Computed values

r2SCAN+D3(BJ) gives a neutral O interstitial in Sc5Bi4Te (space group I4/m) (30-atom cell) a density of states within about 0.4 eV of the Fermi energy of 0.231 states/eV per atom.

r2SCAN+rVV10 gives Os substituting for Fe (next to 3 Co, 7 Fe and 4 Ga) in Fe4CoGa2 (space group R-3m) (1 in 16) a density of states within about 0.4 eV of the Fermi energy of 0.610 states/eV per atom, a near-EF spin polarization of -39.48 % and a largest atomic spin magnetic moment of 2.749 μB.